Calculated properties

Sn at a substitutional site complexed with Zn at a substitutional site (Sn_{Si}–Zn_{Si}) in diamond cubic Si (charge -1, spin 1/2, about C3v symmetry, nucleus: Si with 1 Zn at 2.33 Å and 3 Si at 2.33 to 2.35 Å, 3.83 Å from the atom with the most spin, mean of 3 alike) was studied in r2SCAN on HSE06 geometries (remark: the isotropic part lacks core polarization), where its ²⁹Si isotropic hyperfine coupling constant equals -10.9 MHz and its A_dip(²⁹Si) (A∥ = A_iso + 2A_dip) equals -3.26 MHz.